First-principles data

- wurtzite GaN with Zn on 16.7% of the cation sites and Si on 16.7% of the cation sites, (0001) film at 0% biaxial strain, one quasi-random Ga32Zn8Si8N48 cell, uniform polarization reversal through the layered hexagonal structure: r2SCAN+rVV10 (remark: this method missed its lab check; real films switch at far lower fields) intrinsic coercive field for forward switching, from the steepest slope of the energy path 46.0 MV/cm, backward-switching intrinsic Ec, from the steepest gradient of the energy–polarization path 46.8 MV/cm
- amorphous Ga-Zn-O with Ga:Zn = 2:1, Ga atom (bonded to 4 O; 2.99 Å from the defect) at an O vacancy holding one H (charge +1; as H on metal; the missing O was bonded to 2 Ga and 1 Zn; nearest metals Zn at 1.7 Å, Ga at 1.8 Å, Ga at 3.1 Å, Ga at 3.3 Å and Ga at 3.3 Å): HSE06 on r2SCAN geometries (remark: such values missed their lab check; a learned potential made the glass) C_Q(⁷¹Ga) -17.7 MHz
- dissociative attachment process e + SeH(NiPr2) → H⁻ + Se(NiPr2) in the gas phase: PBE0-D3(BJ)//ωB97X-D3(BJ) (remark: not checked against measurements) Eth (thermochemical, 0 K) 1.92 eV
- chlorine-terminated silicon (111) with one chlorine atom on each outermost silicon atom, O atom (bonded to 2 Si of the surface) of reacted H2O2 (split into H2O (with no bond to the surface) and O (on Si)), θ = 0.87 nm⁻²: r2SCAN ΔSCF on r2SCAN+rVV10 geometries (remark: other products may be lower) BE(O 1s) relative to E_vac of the surface prior to adsorption (single-line experimental calibration) 536.76 eV
- SiH3 on nickel-terminated δ-Ni2Si(100) (axes b < a < c) with a pre-existing CH3 coverage of 7.6 per nm², in-plane cell area 1.05 nm²: RPBE//rev-vdW-DF2 (remark: the same calculation in rev-vdW-DF2 missed its lab check on clean surfaces; the search may have missed a lower arrangement of the layer) formation energy relative to SiH4(g) and H2(g) 0.76 eV, adsorption energy relative to that on the clean surface (positive = destabilized) 2.05 eV
- amorphous Ga-Zn-O with Ga:Zn = 5:1, Ga atom (bonded to 4 O; 2.78 Å from the defect) at an O vacancy (charge +2; the missing O was bonded to 3 Ga; nearest metals Ga at 1.9 Å, Ga at 2.8 Å, Ga at 2.9 Å, Ga at 3.1 Å and Ga at 3.6 Å): r²SCAN (remark: not checked against measurements; a learned potential made the glass; includes a lasting rearrangement of the glass; without the cell's charged background, about 0.2 eV higher per unit of positive charge; with the core hole its sign may differ) initial-state gallium 1s core-electron binding energy minus its mean value in the film without defects 0.54 eV, initial-state chemical shift of the Ga 1s XPS binding energy from the same atom's defect-free value 0.49 eV
- BPSG dielectric containing three boron and two phosphorus atoms per 14 silicon atoms (represented by Si28B6P4O75), reaction P-O + HBr → P-Br + H-O of one molecule with one P-O bond, at one 1.56 Å bond selected for a low transition-state energy, attacked P coordinated by 4 O, leaving O by 1 B and 1 P, P–O–B angle 110°: PBE0-D3(BJ) on r2SCAN+rVV10 geometries (remark: the glass is a bond-switching model; the highest of 3 saddles; a higher saddle may lie on the way) theoretical band gap Eg at Γ for the transition structure 6.66 eV
- 4H-SiC (P63mc) with Pb on 1.56% of the C sites (7.6×10²⁰ cm⁻³), periodic array of neutral dopants, site beside 4 Si (hexagonal), at the undoped r2SCAN lattice, site symmetry 3m, no spin-orbit coupling: HSE06 on r2SCAN geometries (remark: not checked against measurements; another form is close in energy, and other methods may prefer it) shift with doping of the lowest-lying state of the split conduction band minimum (CBM) -0.212 eV, spectral weight of the lowest CBM-derived level 25 %, doping-induced shift of the second-lowest level of the split conduction band edge 0.033 eV, Bloch spectral weight of the next-to-lowest level of the split CB edge 71 %
- GaSb (110) surface, otherwise clean, reaction Cl* → Cl(g) (desorption of a radical) at a surface Ga atom, adjacent to a bare antimony site, in-plane cell area 1.58 nm²: r2SCAN+rVV10 (remark: not checked against measurements) desorption energy 2.99 eV
- ordered Hf0.5Zr0.5O2 (No. 7), vacancy–gallium complex (V_{O}–Ga_{Hf}), polar orthorhombic phase, Hf and Zr in alternate (001) planes, charge -3, on the O site with 2 Hf at 2.04 to 2.14 Å and 1 Zr at 2.17 Å, atom: Ga with 2 O at 1.99 to 2.05 Å, 1 Hf at 2.81 Å and 1 Zr at 2.90 Å, part of the defect: PBEsol ΔSCF on r2SCAN geometries (remark: such values missed their lab check, which had only other elements) Ga 2p core-level shift with respect to Ga_Hf in the -1 charge state -1.43 eV
- the gas-phase insertion SiCl4 + GeH2 → GeH2ClSiCl3: ωB97X-D3(BJ) r_Si–Cl (broken bond, product geometry) 3.58 Å, Mayer bond order between the formerly bonded Si and Cl atoms in the product 0.03, newly formed Si–Ge bond distance in the product 2.35 Å, Mayer bond order of the new Si-Ge bond in the product 0.92, newly formed Ge–Cl bond distance in the product 2.15 Å, Mayer bond order of the new Ge-Cl bond in the product 1.01
- Al3Pt2 (No. 164), free-standing 1.03 nm diameter [10-10] nanowire, wire stoichiometry Al22Pt16, 38 atoms in the 1D unit cell: r²SCAN (remark: this method missed its lab check on elements' work functions) work function 4.63 eV
- adsorbed Pt monomer on compressively strained Mo(110) (3%, biaxial): transition-state theory on r2SCAN+rVV10 (remark: not checked against measurements) Γ_hop per path in the easiest direction at 25 °C 86 s⁻¹, Γ_hop per path in the easiest direction at 100 °C 9400 s⁻¹, Γ_hop per path in the easiest direction at 250 °C 2e+06 s⁻¹, Γ_hop per path in the easiest direction at 400 °C 3.8e+07 s⁻¹
- bare zinc-blende ZnS(110), C atom (bonded to H and 2 C; one of 5 alike) of intact adsorbed aniline, θ = 0.82 nm⁻²: r2SCAN ΔSCF on r2SCAN+rVV10 geometries (remark: not checked against measurements) core-level C 1s binding-energy shift relative to C bonded to H and 2 C in gaseous aniline, a mean over 5 such atoms 0.23 eV, initial-state part of the C 1s shift (relative to C bonded to H and 2 C in gaseous aniline, a mean over 5 such atoms) 1.44 eV, final-state (screening) part of the C 1s shift (relative to C bonded to H and 2 C in gaseous aniline, a mean over 5 such atoms) -1.21 eV
- P2O5-SiO2 glass with an atomic ratio Si:P of 8:1 (model composition Si32P4O74), reaction P=O + H2 → P(H)-OH of one molecule with one P=O bond, at one 1.45 Å bond picked for a low product, with the attacked P bonded to 4 O, and the double bond's O to 1 P, before the molecule comes: r2SCAN+rVV10 (remark: the glass is a bond-switching model) attacked-P Bader charge 3.77 e, Bader charge on the O atom of the double bond -1.46 e
- isolated slab of 10 cation layers cleaved from bulk α-Ga2O3 (corundum, R-3c) along the (10-10) plane, Miller indices referred to a 5.0 × 5.0 × 13.4 Å cell, 3 HF adsorbed per 67 Å² surface cell on each side: r2SCAN+rVV10 (remark: not checked against measurements) percent change in the distance between cation planes 1 and 2 with respect to the bulk (counting inward from each surface and averaging the two) -0.5 %, percent change in the distance between cation planes 2 and 3 with respect to the bulk (counting inward from each surface and averaging the two) 3.0 %, percent change in the distance between cation planes 3 and 4 with respect to the bulk (counting inward from each surface and averaging the two) -1.3 %, percent change in the distance between cation planes 4 and 5 with respect to the bulk (counting inward from each surface and averaging the two) 0.6 %, percent change in the distance between cation planes 5 and 6 with respect to the bulk (counting inward from each surface and averaging the two) -0.8 %
- amorphous Ga-Zn oxide (Ga:Zn = 1:5), O atom (neighbours Ga at 1.89 Å (which has 4 O), Zn at 1.92 Å (3 O), Zn at 2.06 Å (4 O), Zn at 2.29 Å (4 O); 2.72 Å from the defect) at an O vacancy (charge +2; the missing O was bonded to 1 Ga and 3 Zn; nearest metals Zn at 2.0 Å, Zn at 2.4 Å, Zn at 2.6 Å, Ga at 2.6 Å and Zn at 3.0 Å): HSE06 on r2SCAN geometries (remark: such values missed their lab check; a learned potential made the glass) C_Q(¹⁷O) 3.10 MHz, asymmetry ηQ of the quadrupole coupling tensor 0.60
- Mo atom dissolved interstitially in amorphous Hf2Si2O5N2, most stable site in each amorphous cell, cell-averaged: DD-PBE0 on r2SCAN geometries (remark: not checked against measurements; a learned potential made the glass) ε(5+/4+) − Ev 1.01 eV, ε(4+/3+) − Ev 1.50 eV, ε(3+/2+) − Ev 2.57 eV, ε(2+/0) − Ev 3.46 eV
- interstitial H near the interface of pseudomorphic In0.5Ga0.5As on InP(001), 3.4 Å into the InP from interface 1, bonded to 1 P at charge +1, bonded to 1 In at charge -1: TASK (remark: one site in one model; its depth differs with its charge; the same calculation in HSE06 missed its lab check) effective electron correlation energy, U_eff, of the defect in charge state 0 -0.72 eV
- Ge-substituted cubic BN (F-43m) ([Ge] = 2.7×10²¹ cm⁻³, 3.12% of N sites), non-SOC calculation, ordered array of charge-neutral dopants, undoped r2SCAN cell parameters, dopant point group 3m: r²SCAN (remark: not checked against measurements; another form is close in energy, and other methods may prefer it; other states lie between the host-like edges) theoretical doped-minus-undoped band gap difference using the host-like band edges 0.432 eV
- one Cd atom on suspended single-layer 1H-MoSe2 with two vertically aligned Se vacancies, one per face, adsorption site, 79-atom periodic sheet: r2SCAN+rVV10 E_HOMO − E_vac (atom side) -5.01 eV, E_LUMO vs. vacuum level on the side with the atom -4.35 eV
- GeO2 on Ge(001), Ge atom (bonded to 1 H at 1.51 Å, 1 O at 1.78 Å and 2 Ge at 2.41 to 2.42 Å; bonded to the added H; 1.0 Å into the Ge from the interface) at interstitial H (charge -1; 0.1 Å into the amorphous GeO2 from the interface) in a stack: r2SCAN ΔSCF on HSE06 geometries (remark: atoms' shifts narrowly missed their lab check; one small model of the interface; includes a wider rearrangement of the stack; atoms move off their sites) Ge 2p BE shift (zero at the mean line inside defect-free Ge) 0.07 eV
- C on Si's site near the interface of nitrided SiO2 on the polar faces of 4H-SiC, 2.7 Å into the amorphous SiO2 from interface 2, the C face, (000-1), of 4H-SiC against nitrided SiO2, at a site bonded to 4 O: r²SCAN (remark: one site in one model; shallow levels aren't counted) equilibrium defect charge for any Fermi-level position in the band gap of 4H-SiC 0.00 e
- amorphous Ga-Zn-O with Ga:Zn = 1:1, O atom (bonded to 2 Ga and 1 Zn; 3.55 Å from the defect) at an O vacancy holding one H (charge +1; as H on metal; the missing O was bonded to 1 Ga and 2 Zn; nearest metals Zn at 1.6 Å, Zn at 1.9 Å, Ga at 2.8 Å, Ga at 3.2 Å and Ga at 3.4 Å): HSE06 on r2SCAN geometries (remark: such values missed their lab check; a learned potential made the glass; includes a lasting rearrangement of the glass) C_Q(¹⁷O) 6.31 MHz
- amorphous InGaZnO_x (In/Ga/Zn molar ratio 2/1/3), Zn atom (bonded to 4 O; 2.87 Å from the defect) at an O vacancy holding two H (charge 0; as two H on metals; the missing O was bonded to 3 In and 1 Zn; nearest metals In at 2.0 Å, In at 2.1 Å, Zn at 2.5 Å, In at 2.6 Å and Zn at 3.2 Å): r²SCAN (remark: such values missed their lab check; a learned potential made the glass; the sign means little, as η is near 1) C_Q(⁶⁷Zn) 25.3 MHz, asymmetry ηQ of the quadrupole coupling tensor 0.90
- h-boron nitride (No. 194), hydrogen–carbon complex (H_{i}–C_{N}), at the measured lattice, charge 0, atom: B with 2 N at 1.44 Å and 1 C at 1.52 Å, 1.5 Å from the defect: r2SCAN ΔSCF (remark: such values missed their lab check, which had only other elements) B 1s binding energy shift with respect to the pristine bulk -0.76 eV, B 1s BE shift due to initial-state effects, relative to the perfect lattice -0.66 eV, final-state relaxation contribution to the B 1s BE shift from the perfect-lattice value -0.10 eV
- attack of HF(aq) that breaks the Si–N bond of SiF3-NHSi(NH2)3 (a cluster representing silicon nitride), 3 additional explicit H₂O, etchant at 1 mol L⁻¹, associative reaction path: LC-ωPBE-D3(BJ)/SMD//B3LYP-D4 (remark: this method missed its lab check; the change with temperature is unreliable; another path, with a much lower barrier, may be taken instead; ωB97M-V's Si-N barriers are far below those from measured etch rates) log10 of the reaction rate per bond in 1/s from the Eyring equation at 80 °C with 1 M etchant 6.0
- OH-bearing amorphous SiO2, rearranged, recoil ejection of Si(OH) from the surface, Si(OH) recoiling as a unit along the outward normal, bound to the surface by 3 Si–O bonds, its Si initially 1.69 Å below the uppermost atom, 1.45 nm² supercell at 0 K: r2SCAN molecular dynamics (remark: not checked against measurements; a weaker kick sends it skimming sideways, and might free it in the end; a learned potential made the glass; the threshold for a recoil of one of its atoms alone could be quite different) threshold recoil energy Eth 25.0 eV, threshold recoil energy / frozen-atom removal energy 1.60
- anatase TiO2 (I41/amd) with Zr on 1.56% of the Ti sites (4.6×10²⁰ cm⁻³), periodic array of neutral dopants, at the undoped r2SCAN lattice, no spin-orbit coupling: r²SCAN (remark: not checked against measurements) cell volume times rms matrix element of the dopant potential between conduction states separated by 0.66 Å⁻¹ and lying 0.12 eV from the band edge 36 eV Å³
- polar Pca2₁ Hf0.5Zr0.5O2 with cation-site Sc and anion-site F fractions of 3.12% and 1.56% respectively, stress-free, one Zr16Hf15ScO63F SQS, homogeneous ferroelectric reversal, oxygen shifting across the cation planes via the Pbcm phase: HSE06 on r2SCAN+rVV10 geometries theoretical energy band gap (at the transition state) 5.68 eV
- amorphous Si3N4 with 4.3 NH2 and 4.3 NH per nm², C atom (in a molecule with no bond to the surface; bonded to 3 H and N; one of 4 alike) of intact adsorbed SiMe2(NMe2)2, coverage 0.86 per nm²: PBEsol ΔSCF on r2SCAN+rVV10 geometries (remark: its lab check passed, but had no case like this; one small patch, and a learned potential made the glass; the surface is metastable, as it has a lower form) BE(C 1s) relative to E_vac of the surface prior to adsorption (single-line experimental calibration) 289.97 eV
- hydroxylated wurtzite ZnO(0001) surface with 5.6 OH per nm² in bridge sites, Si atom (in SiH3; bonded to 3 H, and to O of the surface) of reacted SiH4 (split into SiH3 (on O) and H (on Zn)), θ = 0.92 nm⁻²: HSE06 ΔSCF on r2SCAN+rVV10 geometries (remark: its lab check passed, but had no case like this; the slab has an unscreened polarization field; the slab's own field lowers the top's lines by roughly 0.2 eV against the substrate's; other products may be lower) BE(Si 2p3/2) relative to E_vac of the surface prior to adsorption (single-line experimental calibration) 103.86 eV